DFT results

We ran r2SCAN+rVV10 on an MFM capacitor at V = 0 (film: Pca21 Hf0.5Zr0.5O2 (001), both electrodes: TiN (111) with Ti termination) (single-domain ordered alloy with 8 cation layers, abrupt contacts to rock-salt TiN strained to the film's lattice, zero of polarization at cubic fluorite, polarized toward the top contact, where 1/2 O is added per outermost cation) (remark: not checked against measurements) and found that its out-of-plane polarization ratio P_mid-film/P_bulk is 92 %. We ran r2SCAN+rVV10 on a wurtzite-phase Al0.67Sc0.33N (0001) layer between two grounded Ti-terminated TiN (111) contacts (10-cation-layer film, minority cations ordered in zigzag chains, NaCl-type TiN electrodes strained to the film's lattice, monodomain, sharp interfaces) (remark: not checked against measurements; the electrode is strained by up to 5.6%) and found that its out-of-plane polarization ratio P_mid-film/P_bulk is 105 %. When a wurtzite-phase AlN (0001) layer between two grounded Ti-terminated TiN (111) contacts (10-cation-layer monodomain film, abrupt interfaces, NaCl-type TiN strained to match) is calculated with r2SCAN+rVV10 (remark: not checked against measurements), the out-of-plane polarization ratio P_mid-film/P_bulk is 101 %. When the short-circuited Pt/PbTiO3/Pt heterostructure (tetragonal P4mm film, all layers (001)-oriented) (13 cation planes thick, ending in PbO, fcc Pt strained to fit the film, abrupt single-domain model) is calculated with r2SCAN+rVV10 (remark: not checked against measurements), the out-of-plane polarization ratio P_mid-film/P_bulk is 96 %. We ran r2SCAN+rVV10 on a wurtzite AlN(0001) slab between two NiSi2(110) contacts held at equal potential (8 cation monolayers, fluorite-structured NiSi2 epitaxially strained to the film, atomically sharp interfaces, single domain) (remark: not checked against measurements; an electrode reconstructed) and found that its out-of-plane polarization ratio P_mid-film/P_bulk is 101 %. When a wurtzite Al0.67Sc0.33N(0001) capacitor with short-circuited Pt(111) electrodes (8 cation planes thick, ordered alloy with zigzag chains of the rarer cation, fcc Pt strained to fit the film, abrupt single-domain model, with Si in place of all the outermost cations at its top interface, polarized toward the top interface) is calculated with r2SCAN+rVV10 (remark: not checked against measurements; an electrode reconstructed), the out-of-plane polarization ratio P_mid-film/P_bulk is 102 %. We ran r2SCAN+rVV10 on a shorted capacitor of polar (Pca21) Hf0.5Zr0.5O2 (001) between Ta-ended TaN(111) electrodes (8 cation planes thick, ordered alloy, rock-salt TaN strained to fit the film, abrupt single-domain model, polarization counted from cubic fluorite) (remark: not checked against measurements; an electrode reconstructed) and found that its out-of-plane polarization ratio P_mid-film/P_bulk is 112 %. We ran r2SCAN+rVV10 on a wurtzite-structured Al0.75Sc0.25N(0001) thin film with boron-terminated ZrB2(0001) top and bottom electrodes shorted together (8 cation layers, cation-ordered alloy with the minority species in zigzag chains, AlB2-structured ZrB2 strained into lattice match with the film, sharp-interface monodomain model) (remark: not checked against measurements) and found that its out-of-plane polarization ratio P_mid-film/P_bulk is 104 %. We ran r2SCAN+rVV10 on a wurtzite-phase Al0.67Sc0.33N (0001) layer between two grounded Ta-terminated TaC (111) contacts (8-cation-layer film, minority cations ordered in zigzag chains, NaCl-type TaC electrodes strained to the film's lattice, monodomain, sharp interfaces) (remark: not checked against measurements; carriers spilled into the film in r2SCAN+rVV10, so barriers and fields reflect a pinned band edge, not the interface) and found that its out-of-plane polarization ratio P_mid-film/P_bulk is 91 %. When a shorted capacitor of polar (Pca21) Hf0.5Zr0.5O2 (001) between Zr(0001) electrodes (8 cation planes thick, ordered alloy, hcp Zr strained to fit the film, abrupt single-domain model, polarization counted from cubic fluorite) is calculated with r2SCAN+rVV10 (remark: not checked against measurements; the electrode is strained by up to 6.6%; an electrode reconstructed), the out-of-plane polarization ratio P_mid-film/P_bulk is 111 %. We ran r2SCAN+rVV10 on a Pca2_1 ZrO2(111) ferroelectric capacitor with Mo(111) electrodes under short-circuit boundary conditions (6-cation-layer film, bcc-Mo strained to the film lattice, abrupt monodomain model, polarization referenced to the cubic fluorite phase) (remark: not checked against measurements; the electrode is strained by up to 6.8%) and found that its out-of-plane polarization ratio P_mid-film/P_bulk is 119 %. When an MFM capacitor at V = 0 (film: Pca21 ZrO2 (111), both electrodes: WN (0001) with W termination) (6 cation layers, mismatch taken up by straining the NiAs-type WN, abrupt interfaces, no domain walls, P = 0 taken at cubic fluorite) is calculated with r2SCAN+rVV10 (remark: not checked against measurements), the out-of-plane polarization ratio P_mid-film/P_bulk is 126 %.